According to PBEsol on HSE06 geometries, interstitial H (charge +1; 4.8 Å into the monoclinic HfO2 from the interface; nearest its centre are H at 0.0 Å, O at 1.0 Å and O at 2.2 Å) in a stack of monoclinic HfO2(001) on amorphous SiO2 (remark: atoms' shifts narrowly missed their lab check; one small model of the interface) has a defect-induced initial-state O 1s core-level shift for one atom 2.6 Å from the defect center of 0.19 eV, a defect-induced initial-state Hf 4f core-level shift for one atom 2.7 Å from the defect center of 0.36 eV, a defect-induced initial-state O 1s core-level shift for one atom 2.7 Å from the defect center of 0.25 eV, an initial-state ΔBE(O 1s) due to the defect (avg. of 2 atoms, 3.0 Å from defect center) of 0.23 eV, a defect-induced initial-state O 1s core-level shift for one atom 3.1 Å from the defect center of 0.21 eV and an initial-state ΔBE(O 1s) due to the defect (avg. of 2 atoms, 3.3 Å from defect center) of 0.21 eV. According to PBEsol on HSE06 geometries, an O vacancy (charge +2; 5.9 Å into the amorphous SiO2 from the interface; nearest its centre are O at 2.4 Å, Si at 2.5 Å and Si at 2.6 Å) in a stack of amorphous Al2O3 on amorphous SiO2 (remark: atoms' shifts narrowly missed their lab check; one small model of the interface) has a defect-induced initial-state O 1s core-level shift for one atom 3.3 Å from the defect center of 3.09 eV, a defect-induced initial-state O 1s core-level shift for one atom 3.5 Å from the defect center of 2.82 eV, a defect-induced initial-state Si 2p binding-energy shift for one atom 3.7 Å from the defect center (lower-valued of 2 site types at that distance) of 1.60 eV, a defect-induced Si 2p BE shift without final-state effects (one atom 3.7 Å from the defect center, higher signed value of the 2 site types there) of 1.90 eV, a defect-induced initial-state O 1s core-level shift for one atom 3.7 Å from the defect center of 1.64 eV and a defect-induced initial-state Si 2p core-level shift for one atom 4.0 Å from the defect center of 2.11 eV. According to PBEsol on HSE06 geometries, C on O's site with added H (charge +4; spin moment 1 μB; 1.6 Å into the amorphous InGaZn4O7 from the interface; nearest its centre are C at 1.5 Å, H at 1.5 Å and Zn at 1.7 Å) in a stack of a-Al2O3 on a-InGaZn4O7 (remark: atoms' shifts narrowly missed their lab check; one small model of the interface; includes a wider rearrangement of the stack; a lower structure may be missing) has a defect-induced initial-state O 1s core-level shift for one atom 2.8 Å from the defect center of 0.64 eV, a defect-induced initial-state Zn 2p core-level shift for one atom 2.8 Å from the defect center of 1.47 eV, a defect-induced initial-state Al 2p core-level shift for one atom 2.9 Å from the defect center of 0.70 eV, a defect-induced initial-state O 1s core-level shift for one atom 3.0 Å from the defect center of 0.93 eV, a defect-induced initial-state Zn 2p core-level shift for one atom 3.0 Å from the defect center of 1.24 eV and a defect-induced initial-state Ga 2p core-level shift for one atom 3.1 Å from the defect center of 0.81 eV. At the PBEsol on HSE06 geometries level, interstitial C (charge +2; 1.4 Å into the amorphous SiO2 from the interface at the Si face (0001) of 4H-SiC; nearest its centre are C at 0.0 Å, H at 1.1 Å and O at 1.2 Å) in a stack of SiO2/4H-SiC (polar faces) (remark: atoms' shifts narrowly missed their lab check; one small model of the interface; a bond of the stack has broken) shows a defect-induced initial-state O 1s core-level shift for one atom 2.8 Å from the defect center of 1.37 eV, a defect-induced initial-state C 1s core-level shift for one atom 2.9 Å from the defect center of 1.63 eV, a defect-induced initial-state Si 2p core-level shift for one atom 3.2 Å from the defect center of 2.26 eV, a defect-induced initial-state O 1s core-level shift for one atom 3.2 Å from the defect center of 0.93 eV, a defect-induced initial-state Si 2p binding-energy shift for one atom 3.4 Å from the defect center (lower-valued of 2 site types at that distance) of 1.08 eV and a defect-induced Si 2p BE shift without final-state effects (one atom 3.4 Å from the defect center, higher signed value of the 2 site types there) of 1.14 eV. At the PBEsol on r2SCAN geometries level, an O vacancy (4.3 Å into the monoclinic HfO2(010) from the electrode's outer plane; nearest its centre are Hf at 2.2 Å, O at 2.3 Å and O at 2.5 Å) in a stack of TiN(001)/m-HfO2(010)/TiN(001) (+3.7 O/nm²) (remark: atoms' shifts narrowly missed their lab check; one small model of the interface; includes a wider rearrangement of the stack) shows a defect-induced initial-state O 1s core-level shift for one atom 3.2 Å from the defect center of 0.16 eV, a defect-induced initial-state O 1s binding-energy shift for one atom 3.3 Å from the defect center (lower-valued of 2 site types at that distance) of -0.02 eV, a defect-induced O 1s BE shift without final-state effects (one atom 3.3 Å from the defect center, higher signed value of the 2 site types there) of 0.13 eV, a defect-induced initial-state O 1s core-level shift for one atom 3.4 Å from the defect center of -0.10 eV and a defect-induced initial-state O 1s core-level shift for one atom 3.6 Å from the defect center of 0.06 eV. According to PBEsol on HSE06 geometries, Al on Ga's site with added H (charge +1; 6.1 Å into the amorphous InGaZnO4 from the interface; nearest its centre are Al at 1.2 Å, H at 1.2 Å and O at 1.4 Å) in a stack of a-HfO2 on a-InGaZnO4 (remark: atoms' shifts narrowly missed their lab check; one small model of the interface) has a defect-induced initial-state O 1s core-level shift for one atom 1.4 Å from the defect center of 0.31 eV, a defect-induced initial-state O 1s core-level shift for one atom 2.0 Å from the defect center of 0.11 eV, a defect-induced initial-state O 1s binding-energy shift for one atom 2.1 Å from the defect center (lower-valued of 2 site types at that distance) of -0.09 eV, a defect-induced O 1s BE shift without final-state effects (one atom 2.1 Å from the defect center, higher signed value of the 2 site types there) of 1.63 eV, a defect-induced initial-state O 1s core-level shift for one atom 2.9 Å from the defect center of 0.13 eV and a defect-induced initial-state Ga 2p core-level shift for one atom 2.9 Å from the defect center of 0.28 eV. According to PBEsol on HSE06 geometries, a Si dangling bond (backed by three O) (charge 0; spin moment 1 μB; 6.1 Å into the amorphous SiO2 from the interface; nearest its centre are Si at 0.0 Å, O at 1.6 Å and O at 1.6 Å) in a stack of nitrided SiO2 on (110) silicon (remark: atoms' shifts narrowly missed their lab check; one small model of the interface) has an initial-state ΔBE(O 1s) due to the defect (avg. of 2 atoms, 3.6 Å from defect center) of 0.01 eV, an initial-state ΔBE(O 1s) due to the defect (avg. of 2 atoms, 3.7 Å from defect center) of 0.01 eV, a defect-induced initial-state Si 2p core-level shift for one atom 3.8 Å from the defect center of 0.01 eV and an initial-state ΔBE(O 1s) due to the defect (avg. of 2 atoms, 3.9 Å from defect center) of 0.01 eV. At the PBEsol on HSE06 geometries level, an O vacancy with added H (charge +3; 0.4 Å into the amorphous InGaZnO4 from the interface; nearest its centre are H at 0.0 Å, O at 1.0 Å and O at 1.8 Å) in a stack of amorphous SiO2 on amorphous InGaZnO4 (model 2) (remark: atoms' shifts narrowly missed their lab check; one small model of the interface; includes a wider rearrangement of the stack; atoms move off their sites; the passivant doesn't stay bonded at the defect) shows a defect-induced initial-state O 1s binding-energy shift for one atom 3.6 Å from the defect center (lower-valued of 2 site types at that distance) of 1.22 eV, a defect-induced O 1s BE shift without final-state effects (one atom 3.6 Å from the defect center, higher signed value of the 2 site types there) of 1.85 eV and a defect-induced initial-state O 1s core-level shift for one atom 3.8 Å from the defect center of 0.97 eV.